GGA-PBEsol gives a (100)-oriented surface of LaCu$_2$Ge$_2$ (lanthanum copper germanide) in I4/mmm (film thickness 6.3 Å) a γ$_{surf}$ of 1.50 J/m2.

GGA-PBEsol gives IrCu intermetallic in P-6m2 a DOS near E$_F$ (about ±0.4 eV) of 1.091 states/eV per atom.